| Formula | Space group | System | Functional | Remark | Substitution energy [eV] |
|---|---|---|---|---|---|
| Sr2CrN3 (strontium chromium nitride) | #2 | lanthanum replacing strontium (La_{Sr}) (site 1 of 2), substitution level 1/12 | r2SCAN | doubtful | -0.5 |
| Ba4AuGa | P4/mmm | La substituting for Ba (next to 5 Ba and 4 Ga), 1 in 16 | SOGGA11 | doubtful: it includes the strain energy of another functional's geometry | 0.0 |
| Ti4N (titanium nitride) | #65 | arsenic replacing nitrogen (As_{N}), substitution level 1/6 | r2SCAN | - | 4.5 |
| MgPdNiO4 (magnesium palladium nickel oxide) | #74 | platinum replacing palladium (Pt_{Pd}), substitution level 1/4 | BEEF-vdW | doubtful: it includes the strain energy of another functional's geometry | -0.3 |
| KMnCl3 (potassium manganese trichloride) | #140 | bromine replacing chlorine (Br_{Cl}) (2-fold site), substitution level 1/24 | r2SCAN | - | 0.4 |
| Ni2CaP2O8 | #148 | barium replacing calcium (Ba_{Ca}), substitution level 1/4 | r2SCAN | - | -0.9 |
| orthorhombic silicon(IV) selenide | - | lithium replacing silicon (Li_{Si}), substitution level 1/12 | HSE06+D3(BJ) | doubtful: it includes the strain energy of another functional's geometry | 2.8 |
| A15 Nb3Ge | Pm-3n | Fe substituting for Ge, 1 in 8 | SCAN+rVV10 | doubtful: it includes the strain energy of another functional's geometry | 1.8 |
| ordered Sc0.5Al0.5N | #12 | carbon replacing nitrogen (C_{N}) (site 1 of 4), substitution level 1/16 | PBEsol | - | 4.2 |
| MgB4 (magnesium tetraboride) | #62 | silver replacing magnesium (Ag_{Mg}), substitution level 1/8 | LDA | doubtful: it includes the strain energy of another functional's geometry | 2.1 |
| Cu2CrS4 | - | Fe substituting for Cu in a sheet, 1 in 8 | PBEsol | - | -0.6 |
| SnSi5 | P3m1 | Al substituting for Si (site 1 of 10), 1 in 30 | LAK | doubtful: it includes the strain energy of another functional's geometry | 0.3 |
| Hf6NiTe2 | P31m | Br substituting for Te, 1 in 6 | r2SCAN | - | 1.8 |
| α-PbO2-type SnO2 | Pbcn | Re substituting for Sn, 1 in 8 | HSE06 | - | 1.2 |
| AuSb4Te7 | #164 | bismuth replacing antimony (Bi_{Sb}) (site 2 of 2), substitution level 1/12 | r2SCAN+rVV10 | - | -0.3 |
| Zr2Co6B (zirconium cobalt boride) | #225 | copper replacing cobalt (Cu_{Co}), substitution level 1/24 | r2SCAN | - | 0.5 |
| Pd-Ga compound PdGa5 | #140 | nickel replacing palladium (Ni_{Pd}), substitution level 1/4 | r2SCAN+rVV10 | doubtful: it includes the strain energy of another functional's geometry | 0.4 |
| Mo3S3I | #148 | selenium replacing iodine (Se_{I}), substitution level 1/4 | r2SCAN+SOC | - | 0.1 |
| ZrRhPdAu | Pmmm | Co substituting for Pd, 1 in 8 | r2SCAN | - | 1.0 |
| Cd2AlBiO6 | R3 | In substituting for Cd (site 2 of 2), 1 in 8 | optB88-vdW | doubtful: it includes the strain energy of another functional's geometry | -1.3 |
| InBi2S4I | #12 | arsenic replacing sulfur (As_{S}) (next to 1 Bi and 2 In), substitution level 1/24 | HSE06 | doubtful: it includes the strain energy of another functional's geometry | 2.1 |
| Na4GeO4 | P-1 | H substituting for O (site 2 of 4), 1 in 16 | r2SCAN | - | 5.7 |
| Ca-Mg-Ga compound Ca2Mg3Ga | #166 | zinc replacing gallium (Zn_{Ga}), substitution level 1/4 | PET-MAD-S 1.6 (machine-learned potential) | - | 0.3 |
| Ga4In3P3As4 | #160 | cadmium replacing indium (Cd_{In}) (next to 4 As), substitution level 1/9 | rMS-RPBEl | doubtful: it includes the strain energy of another functional's geometry | 0.6 |
| Ti2WSiC4 | #6 | phosphorus replacing carbon (P_{C}) (next to 1 Si, 2 Ti and 1 W), substitution level 1/16 | PBEsol | - | -0.2 |
| ordered HfS0.8Se0.8Te0.4 | #8 | bismuth replacing selenium (Bi_{Se}) (site 3 of 4), substitution level 1/8 | PET-MAD-S 1.6+D3(BJ) (machine-learned potential) | - | 3.2 |
| Ca-Ag-Zn compound CaAgZn4 | #216 | strontium replacing calcium (Sr_{Ca}), substitution level 1/4 | PET-OMat-S (machine-learned potential) | - | 0.3 |
| NbCoAl5 | P4/mmm | Fe substituting for Co, 1 in 4 | LDA | doubtful: it includes the strain energy of another functional's geometry | 0.4 |
| Ti3Ta3V2C4 (titanium tantalum vanadium carbide) | #156 | hafnium replacing tantalum (Hf_{Ta}) (site 2 of 3), substitution level 1/12 | PBEsol | - | -0.1 |
| Mg-Ti-Ir-Ga compound MgTiIrGa | #216 | tantalum replacing titanium (Ta_{Ti}), substitution level 1/16 | HSE06 | doubtful: it includes the strain energy of another functional's geometry | 1.9 |
| Ag2BaSiSe2Te2 | #5 | bismuth replacing selenium (Bi_{Se}), substitution level 1/8 | r2SCAN | - | 2.1 |
| alpha-bismuth triselenide | - | lutetium replacing bismuth (Lu_{Bi}), substitution level 1/14 | HSE06+D3(BJ) | - | -4.0 |